Relaxed structures from a DFT study of an O vacancy near the interface of Al-doped HfO2/SiO2 on Si(001)

They can include metastable forms and reference structures, such as a clean host or a free molecule. Learned potentials proposed many of the starting structures, and made any amorphous part.

A reaction's end (Al4H6Hf30O129Si122), relaxed in r2SCAN:
291
Lattice="10.8885 0 0 0 10.8885 0 1.0586 -0.7859 38.2747" pbc="T T T"
O 2.99 2.791 0.141
Si 9.405 9.192 0.28
Si 1.966 1.55 0.401
Si 9.966 4.242 0.467
Si 1.231 6.501 0.522
Si 7.259 6.915 0.547
Si 6.465 0.765 0.557
Si 4.821 9.928 0.637
Si 4.113 3.848 0.652
Si 0.239 2.604 1.676
Si 0.112 8.132 1.737
Si 8.326 10.772 1.691
Si 5.653 2.582 1.848
Si 2.886 5.427 1.834
Si 8.42 5.36 1.839
Si 5.7 8.12 1.825
Si 3.004 10.844 1.784
Si 9.731 1.263 3.034
Si 1.555 3.976 3.147
Si 7.036 3.982 3.14
Si 4.289 6.773 3.146
Si 1.567 9.463 3.06
Si 9.728 6.761 3.201
Si 7.071 9.428 3.209
Si 4.276 1.294 3.253
Si 0.211 -0.069 4.442
Si 5.674 -0.088 4.54
Si 8.411 2.628 4.473
Si 0.216 5.363 4.506
Si 5.66 5.372 4.479
Si 2.917 8.125 4.486
Si 2.912 2.665 4.557
Si 8.387 8.083 4.584
Si 1.548 1.281 5.872
Si 7.042 1.293 5.862
Si 4.307 4.028 5.865
Si 9.74 4.004 5.866
Si 1.585 6.731 5.852
Si 7.002 6.715 5.897
Si 4.284 9.454 5.885
Si 9.771 9.466 5.865
Si 2.925 -0.066 7.242
Si 8.398 -0.068 7.213
Si 0.207 2.651 7.24
Si 5.667 2.656 7.215
Si 2.955 5.388 7.216
Si 8.38 5.357 7.246
Si 0.223 8.086 7.217
Si 5.642 8.088 7.248
Si 4.31 1.301 8.597
Si 9.737 1.278 8.592
Si 1.6 4.024 8.575
Si 7.014 3.999 8.6
Si 4.288 6.727 8.61
Si 9.75 6.739 8.604
Si 1.56 9.443 8.588
Si 7.029 9.473 8.579
Si 8.368 2.621 9.943
Si 2.92 8.098 9.945
Si 5.684 -0.056 9.964
Si 11.08 -0.096 9.951
Si 2.942 2.661 9.956
Si 5.659 5.367 9.956
Si 11.148 5.383 9.951
Si 8.379 8.123 9.953
Si 9.775 3.969 11.237
Si 1.57 1.258 11.278
Si 4.31 4.011 11.334
Si 7.004 6.765 11.292
Si 4.287 9.458 11.275
Si 7.049 1.285 11.376
Si 1.591 6.766 11.357
Si 9.714 9.476 11.369
Si 8.448 5.384 12.523
Si 2.949 -0.071 12.64
Si 11.067 2.57 12.629
Si 5.68 2.66 12.709
Si 2.987 5.407 12.694
Si 5.601 8.111 12.667
Si 11.098 8.135 12.721
Si 8.371 -0.075 12.811
Si 1.568 3.981 13.871
Si 7.089 4.109 13.924
Si 4.309 1.268 14.037
Si 9.718 6.721 13.991
Si 4.326 6.734 14.148
Si 6.922 9.442 14.107
Si 1.596 9.495 14.07
Si 9.765 1.276 14.193
Si 2.771 2.538 15.239
Si 10.918 5.101 15.198
Si 6.271 5.881 15.226
Si 7.911 7.623 15.179
Si 8.612 3.016 15.307
Si 3.072 8.281 15.434
Si 0.625 0.239 15.484
Si 5.279 10.533 15.464
O 1.659 1.46 15.788
O 9.788 4.064 15.765
O 4.181 9.391 15.903
H 3.389 3.217 16.406
O 0.881 5.582 16.495
H 8.26 7.949 16.579
O 7.825 2.649 16.692
O 6.221 5.383 16.792
O 2.346 7.723 16.8
O 5.695 0.318 16.884
O 11.319 10.501 16.998
Si 1.237 6.773 17.511
O 10.755 7.566 17.834
O 9.725 1.395 17.893
Si 8.321 2.145 18.143
H 2.307 1.451 18.207
O 4.08 5.169 18.195
Si 5.63 5.603 18.264
Si 10.569 0.096 18.36
Si 6.022 0.139 18.463
H 2.859 1.04 18.489
O 6.557 9.535 18.723
O 7.22 1.176 18.77
O 5.72 7.129 18.761
O 9.597 9.744 18.766
O 1.777 6.129 18.893
O 8.285 7.544 18.934
Si 9.78 8.144 18.978
O 8.559 3.316 19.229
O 6.365 4.677 19.351
Si 3.017 5.22 19.401
Si 6.826 8.109 19.408
O 4.808 0.497 19.468
O 2.584 3.687 19.741
Si 7.582 4.121 20.229
O 10.432 7.88 20.43
Si 11.078 0.674 20.601
O 3.656 5.872 20.741
O 8.516 5.323 20.82
O 9.482 1.027 20.915
O 0.993 2.02 21.038
O 6.756 8.152 21.019
Si 2.273 3.009 21.174
O 6.842 0.136 21.324
Hf 4.877 0.658 21.448
O 6.919 3.246 21.441
O 11.483 10.316 21.583
Si 8.308 0.458 21.832
O 3.489 2.159 21.841
O 1.962 4.263 22.181
O 1.892 7.848 22.19
Hf 10.859 8.554 22.193
O 3.869 10.096 22.197
Si 9.08 5.697 22.277
Hf 2.968 6.271 22.523
Al 7.597 8.5 22.459
O 8.852 9.861 22.473
O 10.622 5.466 22.628
O 8.922 7.31 22.669
O 8.13 1.347 23.202
O 8.133 4.803 23.285
O 5.414 1.44 23.365
Hf 6.813 2.958 23.414
O 4.185 7.508 23.501
Al 0.826 4.395 23.604
Hf 2.903 9.26 23.648
O 6.933 8.947 24.038
O 0.771 8.77 24.21
O 5.065 3.768 24.336
O 1.952 5.659 24.302
Hf 3.764 2.039 24.445
O 1.917 3.006 24.482
O 2.624 0.272 24.577
O 10.256 0.513 24.628
O 10.346 3.746 24.63
Hf 8.449 -0.294 24.651
Hf 5.58 7.871 25.242
Hf 8.744 5.067 25.253
O 6.913 6.15 25.279
Hf 11.167 2.019 25.402
O 7.496 3.397 25.374
O 3.974 9.217 25.418
O 10.188 6.315 25.763
O 7.531 0.827 25.862
O 4.329 6.306 25.929
Hf 10.969 8.196 26.015
O 9.218 9.289 26.005
Hf 5.676 4.692 26.135
Hf 2.501 5.327 26.191
O 4.299 1.418 26.302
Hf 2.967 -0.214 26.664
O 1.542 1.432 26.836
O 3.844 3.958 26.852
O 1.499 6.868 27.008
O 6.324 8.496 27.02
O 1.403 9.363 27.099
Hf 8.039 2.226 27.181
O 10.044 2.232 27.153
O 0.966 4.315 27.157
O 8.656 4.641 27.335
O 6.233 3.218 27.574
O 6.11 5.84 27.89
O 9.94 7.676 27.854
Hf 10.375 5.67 27.994
Hf 8.642 9.259 28.016
O 3.819 9.069 28.196
O 7.911 0.354 28.326
Hf 4.374 2.413 28.276
O 3.113 0.744 28.533
Hf 0.925 2.613 28.468
Hf 5.586 7.663 28.714
Hf 2.013 8.017 28.668
O 3.568 6.599 28.979
O 10.165 9.983 29.041
O 2.718 3.333 29.161
Hf 7.066 4.695 29.196
O 7.94 2.816 29.418
O 7.594 8.249 29.352
O 5.404 0.934 29.47
O 10.783 4.086 29.464
O 11.631 6.588 29.594
O 5.177 3.887 29.805
O 8.883 5.764 29.759
Hf 3.871 -0.546 29.894
Hf 7.376 1.065 30.076
O 1.857 9.501 30.111
Hf 3.553 5.008 30.195
O 11.681 1.515 30.259
O 6.42 6.309 30.444
O 5.024 8.676 30.461
Hf 10.915 -0.408 30.729
Al 8.053 7.092 30.741
Hf 10.9 5.352 31.032
O 8.89 0.193 31.128
O 1.935 4.842 31.444
O 3.794 -0.054 31.784
O 6.535 0.317 31.827
O 4.006 6.144 31.783
Al 1.191 2.21 31.877
O 9.446 6.626 32.03
O 7.457 8.256 32.001
O 10.075 9.175 32.217
O 10.844 3.47 32.342
Hf 5.402 7.625 32.251
O 0.911 7.072 32.517
O 11.438 0.672 32.61
O 2.72 2.482 32.637
Si 5.12 0.018 32.666
Hf 7.951 10.031 32.744
Si 10.359 7.711 32.889
O 7.245 3.453 33.128
Hf 2.529 6.024 33.239
O 6.242 6.061 33.205
O 5.634 9.483 33.241
O 3.499 8.001 33.348
O 5.083 1.395 33.488
O 4.652 3.938 33.523
O 9.133 1.422 33.589
Si 3.906 2.497 33.713
Si 6.158 4.565 33.74
Si 10.667 0.946 34.018
Si 10.923 3.728 34.012
Si 8.266 2.729 34.193
O 1.032 4.932 34.198
O 9.388 3.863 34.546
O 10.087 7.987 34.484
O 11.383 2.265 34.632
O 7.59 -0.461 34.673
O 3.454 -0.436 34.663
Si 3.19 8.86 34.706
O 10.654 -0.344 34.968
O 3.454 5.865 34.993
O 1.608 8.624 34.977
O 3.479 2.122 35.247
O 6.585 4.588 35.286
O 7.464 2.061 35.416
Si 10.998 9.008 35.423
Si 7.056 0.533 35.837
Si 3.857 0.643 35.844
O 4.029 8.223 35.928
O 5.448 0.473 36.145
Si 3.892 6.645 36.318
Si 6.361 4.954 36.819
O 5.295 6.156 36.945
O 10.84 8.899 37.017
O 2.893 0.251 37.103
O 7.831 0.239 37.229
H 10.369 2.905 37.526
O 7.747 5.425 37.469
O 2.792 6.521 37.482
H 5.604 8.827 37.495
O 5.838 3.632 37.561
O 1.252 4.569 38.252
O 9.381 7.229 38.255

A reaction's end (Al4H6Hf30O129Si122), relaxed in r2SCAN:
291
Lattice="10.8885 0 0 0 10.8885 0 1.0586 -0.7859 38.2747" pbc="T T T"
O 2.968 2.782 0.124
Si 9.393 9.182 0.279
Si 1.946 1.538 0.38
Si 9.944 4.235 0.433
Si 1.21 6.487 0.499
Si 7.252 6.909 0.536
Si 6.454 0.757 0.552
Si 4.092 3.835 0.638
Si 4.81 9.923 0.612
Si 0.212 2.593 1.64
Si 0.092 8.111 1.722
Si 8.306 10.756 1.683
Si 5.628 2.568 1.833
Si 8.406 5.347 1.819
Si 2.859 5.412 1.812
Si 5.678 8.109 1.797
Si 2.984 10.828 1.755
Si 9.707 1.256 3.003
Si 1.545 9.449 3.029
Si 1.524 3.959 3.117
Si 7.013 3.972 3.113
Si 4.263 6.763 3.113
Si 4.247 1.276 3.23
Si 9.706 6.744 3.184
Si 7.043 9.412 3.189
Si 0.183 -0.082 4.398
Si 8.383 2.612 4.441
Si 5.63 5.359 4.441
Si 2.876 2.645 4.527
Si 0.189 5.343 4.481
Si 2.889 8.108 4.453
Si 5.643 10.782 4.515
Si 8.357 8.064 4.559
Si 1.507 1.258 5.835
Si 7.012 1.278 5.827
Si 4.274 4.014 5.822
Si 9.706 3.985 5.835
Si 1.557 6.716 5.816
Si 9.743 9.459 5.82
Si 6.965 6.696 5.864
Si 4.25 9.434 5.854
Si 2.88 -0.09 7.201
Si 8.365 -0.088 7.173
Si 5.631 2.642 7.167
Si 11.055 2.624 7.202
Si 8.338 5.335 7.206
Si 2.923 5.369 7.177
Si 5.602 8.063 7.213
Si 11.078 8.078 7.166
Si 4.264 1.287 8.531
Si 1.564 3.997 8.521
Si 9.708 6.736 8.536
Si 6.991 9.45 8.531
Si 9.69 1.26 8.559
Si 6.966 3.983 8.562
Si 4.251 6.702 8.58
Si 1.524 9.416 8.555
Si 5.626 -0.077 9.885
Si 11.04 -0.117 9.904
Si 2.916 2.647 9.902
Si 8.305 2.599 9.905
Si 5.616 5.344 9.933
Si 11.102 5.375 9.858
Si 2.878 8.062 9.917
Si 8.331 8.089 9.905
Si 9.713 4.002 11.138
Si 1.546 1.243 11.207
Si 4.264 9.435 11.217
Si 6.944 1.264 11.314
Si 4.269 3.986 11.313
Si 1.545 6.696 11.301
Si 6.962 6.74 11.272
Si 9.664 9.446 11.301
Si 11.04 2.628 12.471
Si 8.392 5.346 12.51
Si 2.93 -0.094 12.568
Si 5.564 8.101 12.639
Si 11.041 8.064 12.622
Si 8.267 -0.109 12.693
Si 5.609 2.629 12.714
Si 2.94 5.36 12.686
Si 9.656 1.358 13.888
Si 1.515 3.921 13.863
Si 7.033 4.072 13.943
Si 1.569 9.414 13.907
Si 4.224 1.232 14.047
Si 9.669 6.701 13.953
Si 4.279 6.725 14.116
Si 6.883 9.427 14.092
Si 11.248 0.145 15.042
Si 10.885 5.097 15.156
Si 6.215 5.865 15.217
Si 7.871 7.601 15.168
Si 2.56 2.353 15.261
Si 8.613 2.975 15.279
Si 3.023 8.283 15.396
Si 5.248 10.523 15.465
O 1.432 1.218 15.69
O 9.765 4.05 15.719
O 4.128 9.391 15.878
O 10.462 10.311 16.291
H 3.08 2.961 16.511
O 0.833 5.595 16.456
H 8.226 7.9 16.575
O 8.004 2.487 16.71
O 6.136 5.356 16.778
O 2.296 7.733 16.766
O 5.7 0.29 16.886
Si 1.22 6.754 17.495
Si 10.684 -0.068 17.817
O 10.761 7.547 17.894
O 10.034 1.404 18.006
H 1.234 -0.083 18.07
Si 8.539 2.005 18.164
O 4.106 5.04 18.316
Si 5.652 5.505 18.299
Si 6.084 0.14 18.461
O 7.483 0.921 18.683
O 1.793 6.08 18.846
O 5.82 7.004 18.848
O 6.359 9.477 18.787
O 9.883 9.832 18.817
O 8.34 7.727 19.017
Si 9.87 8.23 19.051
O 8.639 3.173 19.281
O 6.46 4.53 19.285
O 4.958 0.724 19.469
Si 2.989 5.188 19.463
Si 6.82 8.104 19.476
H 0.961 0.697 19.826
O 2.455 3.692 19.904
Si 7.65 4.029 20.226
O 10.511 7.98 20.507
O 8.547 5.274 20.809
O 3.621 5.92 20.762
O 9.604 1.002 21.027
Si 11.232 0.835 21.131
O 6.747 8.149 21.088
O 6.915 0.161 21.333
Si 2.297 3.112 21.407
Hf 4.964 0.763 21.459
O 6.964 3.201 21.461
O 0.94 2.242 21.723
Si 8.368 0.456 21.887
O 3.547 2.232 21.935
O 0.679 10.404 22.02
O 1.933 7.944 22.219
O 3.913 10.207 22.174
Si 9.104 5.691 22.264
Hf 10.873 8.562 22.319
O 2.128 4.408 22.368
Al 7.608 8.502 22.515
O 8.882 9.852 22.532
O 10.664 5.504 22.582
Hf 3.023 6.382 22.572
O 8.93 7.299 22.681
O 8.177 1.348 23.248
O 8.182 4.801 23.295
O 5.472 1.471 23.41
Hf 6.877 2.971 23.455
O 4.245 7.636 23.507
Hf 2.915 9.388 23.622
Al 0.856 4.542 23.66
O 6.966 8.968 24.093
O 1.919 5.863 24.341
O 0.801 8.773 24.283
O 5.14 3.802 24.368
Hf 3.83 2.106 24.505
O 2.624 0.384 24.59
O 10.406 3.815 24.644
Hf 8.508 -0.27 24.712
O 10.291 0.597 24.694
O 2.053 3.235 24.707
Hf 8.755 5.109 25.283
O 6.947 6.182 25.296
Hf 5.57 7.92 25.264
Hf 11.225 2.103 25.448
O 7.566 3.408 25.403
O 3.978 9.302 25.411
O 10.215 6.325 25.801
O 7.554 0.836 25.906
O 4.341 6.309 25.908
O 9.284 9.306 26.049
Hf 11.033 8.182 26.073
Hf 5.709 4.737 26.17
Hf 2.504 5.261 26.164
O 4.346 1.439 26.34
Hf 2.983 -0.177 26.692
O 1.57 1.444 26.88
O 3.9 3.982 26.9
O 6.328 8.521 27.041
O 1.54 6.828 27.057
O 1.459 9.357 27.143
Hf 8.079 2.244 27.212
O 10.083 2.262 27.172
O 0.984 4.304 27.193
O 8.683 4.669 27.367
O 6.278 3.242 27.596
O 6.147 5.867 27.913
O 9.989 7.684 27.903
Hf 10.418 5.675 28.032
Hf 8.702 9.278 28.055
O 3.863 9.08 28.223
Hf 4.424 2.431 28.312
O 7.963 0.369 28.36
Hf 0.965 2.618 28.517
O 3.153 0.761 28.562
Hf 5.624 7.687 28.742
Hf 2.068 8.005 28.694
O 3.627 6.617 29.022
O 10.222 10.005 29.068
O 2.756 3.341 29.193
Hf 7.11 4.713 29.213
O 7.979 2.832 29.444
O 7.638 8.264 29.374
O 5.448 0.949 29.494
O 10.816 4.087 29.503
O 11.677 6.587 29.634
O 5.218 3.902 29.828
O 8.925 5.774 29.787
Hf 3.907 -0.536 29.915
Hf 7.42 1.079 30.106
O 1.901 9.499 30.14
Hf 3.591 5.019 30.221
O 11.721 1.516 30.296
O 6.461 6.321 30.466
O 5.068 8.695 30.491
Hf 10.966 -0.41 30.763
Al 8.091 7.102 30.765
Hf 10.935 5.358 31.067
O 8.933 0.199 31.154
O 1.973 4.844 31.476
O 3.83 -0.042 31.805
O 6.572 0.318 31.848
O 4.044 6.152 31.806
Al 1.219 2.216 31.91
O 7.494 8.265 32.024
O 9.474 6.628 32.059
O 10.113 9.176 32.239
Hf 5.436 7.635 32.271
O 10.875 3.476 32.373
O 0.938 7.072 32.542
O 11.47 0.677 32.645
Si 5.156 0.022 32.687
O 2.754 2.481 32.652
Hf 7.992 10.038 32.762
Si 10.388 7.713 32.914
O 7.28 3.462 33.136
O 6.282 6.07 33.217
Hf 2.561 6.026 33.254
O 5.661 9.485 33.264
O 3.521 8.005 33.361
O 5.122 1.402 33.506
O 4.682 3.943 33.512
O 9.162 1.434 33.611
Si 3.942 2.502 33.721
Si 6.186 4.571 33.74
Si 10.692 0.957 34.047
Si 10.951 3.737 34.043
Si 8.292 2.74 34.21
O 1.06 4.942 34.226
O 10.107 7.992 34.506
O 9.413 3.872 34.572
O 7.614 -0.45 34.685
O 3.485 -0.43 34.66
O 11.41 2.274 34.664
Si 3.21 8.868 34.713
O 10.668 -0.335 34.993
O 3.494 5.858 35.001
O 1.627 8.643 34.987
O 3.508 2.132 35.254
O 6.587 4.587 35.29
O 7.482 2.072 35.428
Si 11.018 9.016 35.439
Si 7.072 0.543 35.844
Si 3.876 0.649 35.844
O 4.041 8.225 35.939
O 5.465 0.478 36.157
Si 3.907 6.647 36.327
Si 6.357 4.945 36.822
O 5.304 6.156 36.968
O 10.857 8.9 37.031
O 2.891 0.242 37.082
O 7.847 0.244 37.234
H 10.34 2.904 37.494
O 7.751 5.398 37.466
O 2.788 6.519 37.472
H 5.61 8.83 37.466
O 5.824 3.621 37.551
O 1.23 4.562 38.217
O 9.366 7.226 38.234

A reaction's end (Al4H4Hf30O129Si122), relaxed in r2SCAN:
289
Lattice="10.8885 0 0 0 10.8885 0 1.0586 -0.7859 38.2747" pbc="T T T"
O 2.997 2.79 0.143
Si 9.416 9.185 0.289
Si 1.975 1.547 0.407
Si 9.973 4.243 0.476
Si 1.241 6.498 0.531
Si 6.476 0.76 0.567
Si 7.267 6.913 0.559
Si 4.828 9.928 0.647
Si 4.122 3.843 0.66
Si 0.247 2.604 1.681
Si 0.123 8.13 1.745
Si 8.338 10.771 1.699
Si 2.896 5.425 1.84
Si 5.706 8.119 1.833
Si 3.012 10.847 1.795
Si 5.662 2.58 1.855
Si 8.429 5.361 1.85
Si 9.737 1.267 3.041
Si 7.04 3.986 3.147
Si 1.571 9.468 3.068
Si 1.561 3.979 3.153
Si 4.293 6.776 3.154
Si 9.735 6.765 3.21
Si 7.077 9.431 3.216
Si 4.282 1.298 3.262
Si 0.217 -0.063 4.449
Si 5.681 -0.083 4.547
Si 8.416 2.634 4.479
Si 0.222 5.368 4.513
Si 5.665 5.378 4.486
Si 2.921 8.131 4.492
Si 2.918 2.671 4.565
Si 8.393 8.088 4.593
Si 1.552 1.289 5.88
Si 7.045 1.302 5.867
Si 4.31 4.038 5.872
Si 9.743 4.012 5.872
Si 1.588 6.741 5.857
Si 7.005 6.723 5.904
Si 4.288 9.462 5.89
Si 9.774 9.476 5.871
Si 2.93 -0.057 7.249
Si 8.401 -0.056 7.219
Si 0.21 2.662 7.246
Si 5.671 2.666 7.22
Si 2.957 5.401 7.221
Si 0.226 8.097 7.223
Si 8.383 5.367 7.252
Si 5.644 8.098 7.254
Si 4.312 1.315 8.601
Si 9.738 1.292 8.598
Si 1.6 4.041 8.579
Si 7.015 4.011 8.607
Si 4.288 6.742 8.616
Si 9.75 6.753 8.609
Si 1.561 9.456 8.595
Si 7.029 9.487 8.582
Si 11.082 -0.079 9.956
Si 5.687 -0.039 9.969
Si 8.372 2.636 9.951
Si 2.942 2.68 9.955
Si 5.658 5.382 9.96
Si 11.147 5.4 9.958
Si 2.92 8.111 9.952
Si 8.38 8.139 9.955
Si 9.774 3.989 11.246
Si 1.567 1.287 11.277
Si 4.307 4.028 11.336
Si 7.003 6.784 11.291
Si 4.285 9.479 11.277
Si 7.052 1.302 11.383
Si 1.587 6.783 11.366
Si 9.713 9.494 11.371
Si 8.445 5.408 12.527
Si 2.947 -0.038 12.632
Si 11.07 2.595 12.641
Si 5.679 2.681 12.709
Si 2.98 5.418 12.701
Si 5.601 8.131 12.662
Si 11.092 8.157 12.727
Si 8.38 -0.055 12.819
Si 1.566 3.998 13.899
Si 7.08 4.136 13.926
Si 4.308 1.293 14.035
Si 9.712 6.742 14
Si 4.319 6.757 14.137
Si 1.585 9.543 14.056
Si 6.924 9.458 14.102
Si 9.77 1.304 14.206
Si 10.906 5.123 15.216
Si 6.253 5.903 15.232
Si 7.899 7.639 15.185
Si 2.783 2.557 15.263
Si 8.598 3.041 15.31
Si 3.063 8.323 15.392
Si 5.282 10.552 15.449
Si 0.633 0.276 15.507
O 1.692 1.47 15.841
O 9.772 4.087 15.779
O 4.183 9.411 15.878
H 3.421 3.244 16.412
O 0.853 5.623 16.517
H 8.239 7.971 16.585
O 7.787 2.671 16.68
O 2.295 7.793 16.74
O 6.178 5.408 16.797
O 5.698 0.326 16.87
O 11.299 -0.348 17.018
Si 1.191 6.866 17.477
O 10.698 7.644 17.783
O 9.675 1.425 17.892
Si 8.267 2.169 18.139
O 4.014 5.222 18.174
Si 5.572 5.624 18.265
Si 10.53 0.14 18.367
Si 5.987 0.141 18.458
O 6.56 9.549 18.713
O 7.161 1.211 18.774
O 5.694 7.144 18.778
O 9.557 9.791 18.779
O 1.753 6.313 18.883
O 8.262 7.564 18.937
Si 9.746 8.189 18.963
O 8.507 3.35 19.213
O 6.284 4.671 19.346
O 4.753 0.45 19.443
Si 2.927 5.313 19.358
Si 6.804 8.127 19.412
O 2.336 3.826 19.639
Si 7.519 4.138 20.215
O 10.42 7.915 20.404
Si 11.03 0.722 20.613
O 3.602 5.889 20.715
O 8.43 5.357 20.807
O 9.431 1.055 20.933
O 6.734 8.177 21.025
O 0.938 2.068 21.054
Si 2.222 3.071 21.064
O 6.783 0.184 21.336
Hf 4.803 0.707 21.418
O 6.887 3.249 21.432
O 3.528 2.245 21.469
O 11.437 10.356 21.584
Si 8.253 0.474 21.842
O 1.982 4.248 22.191
Si 9.042 5.707 22.249
O 1.876 7.887 22.173
Hf 10.849 8.58 22.168
O 3.789 10.154 22.202
O 10.591 5.449 22.543
Hf 2.949 6.307 22.504
Al 7.573 8.5 22.471
O 8.809 9.876 22.479
O 8.913 7.319 22.657
O 8.076 1.335 23.231
O 8.118 4.808 23.276
O 5.266 1.527 23.405
Hf 6.765 2.958 23.394
Al 0.797 4.433 23.544
O 4.166 7.53 23.499
Hf 2.884 9.307 23.666
O 6.913 8.911 24.061
O 1.871 5.739 24.248
O 0.763 8.8 24.206
O 5.106 3.841 24.319
O 10.279 0.562 24.632
O 1.983 3.16 24.63
O 10.356 3.737 24.583
Hf 8.5 -0.297 24.656
O 2.677 0.338 24.655
Hf 3.824 2.138 24.765
Hf 8.729 5.034 25.237
Hf 5.549 7.841 25.234
O 6.912 6.129 25.294
Hf 11.195 2.056 25.431
O 7.497 3.364 25.371
O 3.947 9.187 25.434
O 10.179 6.268 25.755
O 7.565 0.792 25.883
O 4.285 6.207 25.929
Hf 11.002 8.126 25.995
O 9.266 9.262 26.002
Hf 5.691 4.68 26.143
Hf 2.462 5.162 26.068
O 4.445 1.235 26.465
O 3.839 3.706 26.616
Hf 2.978 -0.268 26.711
O 1.61 1.433 26.832
O 1.523 6.752 26.988
O 6.288 8.447 27.013
O 0.947 4.232 27.129
O 1.418 9.286 27.102
Hf 8.057 2.202 27.186
O 10.071 2.179 27.166
O 8.664 4.594 27.336
O 6.24 3.195 27.587
O 6.099 5.802 27.906
O 9.988 7.637 27.851
Hf 10.401 5.615 27.984
Hf 8.699 9.231 28.016
O 3.823 9.041 28.21
O 7.931 0.312 28.335
Hf 4.419 2.334 28.33
Hf 0.979 2.558 28.489
O 3.067 0.723 28.612
Hf 2.026 7.931 28.642
Hf 5.604 7.637 28.724
O 3.604 6.57 29.007
O 10.202 9.965 29.043
O 2.765 3.355 29.102
Hf 7.089 4.659 29.198
O 7.628 8.212 29.336
O 7.953 2.774 29.423
O 5.409 0.883 29.492
O 10.82 4.04 29.463
O 11.65 6.536 29.59
O 5.206 3.84 29.831
O 8.908 5.721 29.756
Hf 3.841 -0.607 29.925
Hf 7.397 1.019 30.081
O 1.862 9.424 30.121
Hf 3.592 4.982 30.218
O 11.717 1.481 30.284
O 6.447 6.274 30.448
O 5.046 8.645 30.475
Hf 10.942 -0.449 30.744
Al 8.079 7.059 30.736
Hf 10.924 5.308 31.032
O 8.915 0.156 31.135
O 1.965 4.808 31.446
O 3.811 -0.097 31.812
O 6.559 0.283 31.837
O 4.035 6.116 31.806
Al 1.214 2.173 31.902
O 9.469 6.59 32.026
O 7.483 8.228 31.996
O 10.1 9.138 32.222
Hf 5.428 7.599 32.263
O 10.87 3.439 32.354
O 0.931 7.032 32.522
O 11.46 0.634 32.626
O 2.75 2.452 32.643
Si 5.146 -0.012 32.679
Hf 7.974 9.998 32.755
Si 10.38 7.673 32.892
O 7.271 3.433 33.137
O 6.273 6.039 33.215
Hf 2.553 5.997 33.251
O 5.664 9.453 33.256
O 3.519 7.98 33.355
O 5.111 1.369 33.493
O 4.679 3.914 33.531
O 9.153 1.398 33.595
Si 3.936 2.472 33.72
Si 6.184 4.543 33.751
Si 10.683 0.915 34.03
Si 10.948 3.698 34.025
Si 8.288 2.705 34.201
O 1.062 4.898 34.211
O 10.106 7.952 34.487
O 11.406 2.233 34.641
O 9.414 3.836 34.558
O 3.472 -0.455 34.672
O 7.613 -0.485 34.683
Si 3.206 8.84 34.71
O 10.661 -0.377 34.975
O 3.477 5.846 35.004
O 1.624 8.602 34.978
O 3.504 2.101 35.252
O 6.608 4.57 35.297
O 7.483 2.039 35.421
Si 11.013 8.977 35.428
Si 7.075 0.511 35.845
Si 3.876 0.623 35.853
O 4.046 8.207 35.934
O 5.467 0.45 36.151
Si 3.911 6.631 36.328
Si 6.379 4.942 36.828
O 5.315 6.144 36.953
O 10.858 8.875 37.022
O 2.909 0.238 37.111
O 7.848 0.224 37.239
H 10.373 2.909 37.535
O 7.764 5.415 37.48
O 2.808 6.513 37.489
H 5.608 8.827 37.505
O 5.852 3.621 37.569
O 1.258 4.57 38.26
O 9.386 7.228 38.265
